DFT results

magnesiochromite (magnesium chromite)
functional: r²SCAN+rVV10
largest atomic moment: 2.40 μB
magnetisation: 0.00 T
lead of parallel spins over the best other order: -41 meV per magnetic atom
measured: ordered moment = 2.63 μB (for Cr, 4.2 K)

TiCu3 [Pmmn], (012) surface
functional: r2SCAN
surface energy: 2.07 J/m2

CaHfN2 (calcium hafnium nitride) [R-3m]
functional: r²SCANh
calculated least direct gap: 2.30 eV
calculated band gap with spin-orbit coupling: 1.42 eV
density: 7.89 g/cm³
energy above competing phases: -188 meV/atom

Ta3GeC [Cmcm]
functional: r2SCAN
density: 14.35 g/cm³
energy above competing phases: -3 meV/atom
cohesive energy: 7.64 eV/atom
states at Fermi level: 0.36 per eV per atom

chromium aluminum carbide MAX phase (20-23) surface
functional: r2SCAN
surface energy: 2.16 J/m2

TiFe14Al [Cmmm]
functional: r2SCAN
largest atomic moment: 2.82 μB
magnetisation: 2.05 T
size of the spin polarisation at Fermi level: 28 %

calcium metagermanate (100) surface [P-1]
functional: r2SCAN
surface energy: 0.63 J/m2

ZrIrSb (zirconium iridium antimonide) [F-43m]
functional: derived from r²SCAN, and from the RPA on the lowest face (on RPBE's orbitals, with r²SCAN's relaxation)
ratio of shear modulus times atomic spacing to surface energy by the RPA: 10.7

Hg8Cd15MoSe16S8 [P1]
functional: r²SCAN+rVV10
net moment: 0.00 μB/atom

Ca3AsP2 [P-62m]
functional: r²SCAN+rVV10
energy of formation: -1.28 eV/atom

ScPtSi2 (scandium platinum silicide) [Pnma]
functional: r2SCAN
net moment: 0.00 μB/atom

NaAlTe2 (sodium aluminum telluride) [I-42d]
functional: the study of doping limits (r²SCAN+rVV10, against HSE06's band edges)
n-type doping limit below the conduction-band bottom: 1.15 eV

Mg2C3 [C2/m], interstitial Cu
functional: r2SCAN
remark: may include the filling of a band
binding energy of one added Cu atom: -4.21 eV

intermetallic Rh2Pt3 [I4/mmm]
functional: r2SCAN
bulk modulus: 262 GPa

intermetallic RhIn3 [P42/mnm]
functional: r2SCAN
shear modulus: 49 GPa
Young's modulus: 125 GPa

CaAl2Si2-type BaCd2As2 [P-3m1], (10-12) surface
functional: r²SCAN+rVV10
surface energy: 0.71 J/m2